DFT results

- IrPd3 [I4/mmm], (100) surface, 5.8 Å film: vdW-DF-cx (remark: doubtful: it includes the strain energy of another functional's geometry) surface energy 2.5 J/m2
- Hf2FeIn(110) surface [P4/mmm, #123], 6.4 Å film: WC (remark: doubtful: it includes the strain energy of another functional's geometry) surface energy 1.7 J/m2
- ZrCu2Zn [Fm-3m], (110) surface, 4.3 Å film: MS1 (remark: doubtful: it includes the strain energy of another functional's geometry) surface energy 1.6 J/m2
- VCr(111) surface [Fd-3m, #227], 10.0 Å film: r2SCAN+rVV10 surface energy 3.8 J/m2
- LiO2(001) surface [Pbca, #61], 11.0 Å film: r2SCAN surface energy 0.4 J/m2
- WMo2AlN4(11-20) surface [P3m1, #156], 7.4 Å film: TM (remark: doubtful: it includes the strain energy of another functional's geometry) surface energy 1.6 J/m2
- Mg5Sb(100) surface [Cmmm, #65], 6.6 Å film: PBEsol surface energy 0.7 J/m2
- V2S3(10-11) surface [R-3c, #167], 7.0 Å film: PBEsol (remark: doubtful) surface energy 1.3 J/m2
- BaPdInSn2(100) surface [I4mm, #107], 4.8 Å film: PBEsol surface energy 0.7 J/m2
- Y2InN(001) surface [Cmcm, #63], 7.2 Å film: PBEsol surface energy 1.1 J/m2
- In4SbSe3(100) surface [I4/mmm, #139], 11.8 Å film: HSE06 (remark: doubtful: it includes the strain energy of another functional's geometry) surface energy 0.2 J/m2
- Ta4Ru3Al(110) surface [P4/mmm, #123], 10.6 Å film: PET-OMAD-S (machine-learned potential) surface energy 2.4 J/m2
- CuGe2As3 [Imm2], (010) surface, 5.9 Å film: PBEsol surface energy 0.7 J/m2
- ScZrCu4Ga2(11-20) surface [P-6m2, #187], 6.2 Å film: PBEsol surface energy 1.8 J/m2
- Cs2PdS2(010) surface [Immm, #71], 7.4 Å film: LDA surface energy 0.6 J/m2
- Ti5In(010) surface [Amm2, #38], 7.3 Å film: r2SCAN+D3(BJ) surface energy 2.2 J/m2
- Y5CS5 [C2/m], (100) surface, 5.7 Å film: HSE12 (remark: doubtful: it includes the strain energy of another functional's geometry) surface energy 1.4 J/m2
- ZrTi4Ir(100) surface [C2/m, #12], 4.0 Å film: PBEsol surface energy 2.3 J/m2
- SrPd4Si2 [P42/mnm], (001) surface, 7.5 Å film: LDA (remark: doubtful: it includes the strain energy of another functional's geometry) surface energy 1.7 J/m2
- Cs2Pb2STe2(010) surface [C2/m, #12], 13.1 Å film: r2SCAN surface energy 0.2 J/m2
- Ti4SnC2Se [P-6m2], (11-20) surface, 8.0 Å film: PET-OMat-S (machine-learned potential) surface energy 1.9 J/m2
- hexagonal CdSe(10-10) surface, 7.5 Å film: vdW-DF2 (remark: doubtful: it includes the strain energy of another functional's geometry) surface energy 0.3 J/m2
- Mn2Ge(100) surface [I4/mmm, #139], 8.8 Å film: r2SCAN surface energy 1.3 J/m2
- Lu2O2Se(11-20) surface [P63/mmc, #194], 3.7 Å film: r2SCAN surface energy 1.0 J/m2